Calculated properties

Compound  Symmetry  Case  Functional  Remark  Result
(011̄2) GaF₃ with one additional GaF₃ unit  -  reaction Ga* + 3 F* + SiI4(g) → GaF2I(g) + SiFI3(g) at the added Ga atom (originally bonded to 6 F), 2.01 nm² slab cell  ωB97M-V//r2SCAN+rVV10  r2SCAN+rVV10 missed its lab check on which materials etch  ΔE_rxn per atom removed (overall reaction) 1.58 eV
Si  Fd3̄m  S interstitial at the 90° Shockley partial dislocation, Burgers vector 1/6⟨112⟩, line along ⟨110⟩, glide plane (111), core structure: glide set, with the single-period reconstruction, one defect per 15.4 Å of line  HSE06 on r2SCAN geometries  the same calculation in r2SCAN missed its lab check  segregation energy to the dislocation with EF at VBM + 0.1 eV, sign chosen so that positive means attraction 1.69 eV; segregation energy to the dislocation with EF at VBM + 0.98 eV, sign chosen so that positive means attraction 1.69 eV
dangling-bond center As2O≡In• near the interface between Al₂O₃ and an In-terminated InAs(001) substrate  -  0.7 Å into the InAs from interface 2, the lower cation-terminated (001) face of InAs against Al2O3, total charge +1, reaction: In-H + H on an anion → bare In + H2  r2SCAN + transition-state theory with a kT/h prefactor  one path at one site in one model; not checked against measurements  log10 of the ZPE-corrected forward rate constant in s⁻¹ at 125 °C 6.3; log10 of the ZPE-corrected forward rate constant in s⁻¹ at 400 °C 9.2
clean (100)-oriented MgO surface  -  intact adsorbed AlEt3, at a coverage of 0.71/nm²  r2SCAN on r2SCAN+rVV10 geometries  -  adsorbate-induced VL shift vs. the surface before adsorption 0.55 eV